First-principles data

Q: What does DFT (r2SCAN) give for interstitial F at the (112)[1-10] symmetric tilt grain boundary in θ-CuAl2 (1.21 solute atoms per nm²) (remark: not checked against measurements; may include another fault beside the boundary; a lower structure may exist)?
A: The lowest segregation energy relative to the same kind of site in bulk CuAl₂ (negative if bound) is -0.37 eV.